With PET-OMat-S (machine-learned potential), we obtain for AgGa2Pd2 (space group #164) a bulk modulus of 103 GPa.